Calculated properties

MACE-MPA-0 (machine-learned potential) gives HfZrTiSiO8 in I-4m2 a polycrystalline shear modulus in the Voigt-Reuss-Hill approximation of 70.07 GPa, an isotropic Young's modulus in the Voigt–Reuss–Hill (VRH) scheme of 188.2 GPa, an elastic tensor component C11 of 345.3 GPa, an elastic tensor component C12 of 77.31 GPa, an elastic tensor component C13 of 138.7 GPa and an elastic tensor component C33 of 418.4 GPa.

revPBE predicts that a (11-20) slab of indium aluminum antimonide (InAlSb2) in P3m1, #156 (film thickness 8.9 Å) has an electron affinity of 3.53 eV.